Calculated properties

CdAl₂O₄ (space group R3m); GGA-PBEsol (remark: doubtful: the cell is unstable against strain in DFT); stiffness matrix element C44: 49.40 GPa; Poisson's ratio (Hill): 0.348; speed of sound (longitudinal, polycrystalline): 7.122 km s⁻¹; transverse elastic wave velocity in the polycrystal: 3.442 km s⁻¹; Debye temperature ΘD from the average sound velocity: 525.1 K
CaBi2ZrO6 (space group R3); SevenNet-0 (machine-learned potential); stiffness matrix element C44: 26.80 GPa; Poisson's ratio (Hill): 0.332; speed of sound (longitudinal, polycrystalline): 3.885 km s⁻¹; transverse elastic wave velocity in the polycrystal: 1.948 km s⁻¹; Debye temperature ΘD from the average sound velocity: 260.9 K
Mn₂Fe₃Pd₂ (space group I4mm); PET-OMat-S (machine-learned potential); stiffness matrix element C44: 88.78 GPa; Poisson's ratio (Hill): 0.334; speed of sound (longitudinal, polycrystalline): 4.775 km s⁻¹; transverse elastic wave velocity in the polycrystal: 2.386 km s⁻¹; Debye temperature ΘD from the average sound velocity: 340.9 K
NiAgCu₂Al₆ (space group P3m1); PET-OMat-S (machine-learned potential); stiffness matrix element C44: 47.75 GPa; Poisson's ratio (Hill): 0.289; speed of sound (longitudinal, polycrystalline): 5.931 km s⁻¹; transverse elastic wave velocity in the polycrystal: 3.233 km s⁻¹; Debye temperature ΘD from the average sound velocity: 432.7 K
Co6Pt2SiGe3 (space group P3m1); PET-OMat-S (machine-learned potential); stiffness matrix element C44: 38.45 GPa; Poisson's ratio (Hill): 0.411; speed of sound (longitudinal, polycrystalline): 4.258 km s⁻¹; transverse elastic wave velocity in the polycrystal: 1.657 km s⁻¹; Debye temperature ΘD from the average sound velocity: 239.5 K
Fe2AgMg3 (space group P4/mmm); EAM (force field); stiffness matrix element C44: 45.35 GPa; Poisson's ratio (Hill): 0.340; speed of sound (longitudinal, polycrystalline): 5.625 km s⁻¹; transverse elastic wave velocity in the polycrystal: 2.773 km s⁻¹; Debye temperature ΘD from the average sound velocity: 356.1 K
SrAl₂PtO₆ (space group R-3); MACE-MPA-0 (machine-learned potential); stiffness matrix element C44: 23.72 GPa; Poisson's ratio (Hill): 0.303; speed of sound (longitudinal, polycrystalline): 5.795 km s⁻¹; transverse elastic wave velocity in the polycrystal: 3.081 km s⁻¹; Debye temperature ΘD from the average sound velocity: 432.3 K
In₃AlGa₂P₃Sb₃ (space group P31m); PET-MAD-S 1.6 (machine-learned potential); stiffness matrix element C44: 24.51 GPa; Poisson's ratio (Hill): 0.275; Vickers hardness HV from an empirical formula: 4.516 GPa; speed of sound (longitudinal, polycrystalline): 4.427 km s⁻¹; transverse elastic wave velocity in the polycrystal: 2.467 km s⁻¹; Debye temperature ΘD from the average sound velocity: 271.6 K
HfTi2Zn3 (space group P4/mmm); r²SCAN; stiffness matrix element C44: 98.85 GPa; Poisson's ratio (Hill): 0.311
ScBiS₃ (space group R3c); PET-OMAD-S (machine-learned potential); stiffness matrix element C44: 31.79 GPa; Poisson's ratio (Hill): 0.328; speed of sound (longitudinal, polycrystalline): 4.427 km s⁻¹; transverse elastic wave velocity in the polycrystal: 2.240 km s⁻¹; Debye temperature ΘD from the average sound velocity: 261.5 K
B₂CS (space group I-42d); SevenNet-0 (machine-learned potential); stiffness matrix element C44: 133.6 GPa; Poisson's ratio (Hill): 0.262; speed of sound (longitudinal, polycrystalline): 10.13 km s⁻¹; transverse elastic wave velocity in the polycrystal: 5.753 km s⁻¹; Debye temperature ΘD from the average sound velocity: 924.6 K
K₄Na₂AsBi (space group P-6m2); PET-MAD-S 1.6 (machine-learned potential); stiffness matrix element C44: 9.23 GPa; Poisson's ratio (Hill): 0.214; speed of sound (longitudinal, polycrystalline): 3.117 km s⁻¹; transverse elastic wave velocity in the polycrystal: 1.879 km s⁻¹; Debye temperature ΘD from the average sound velocity: 187.5 K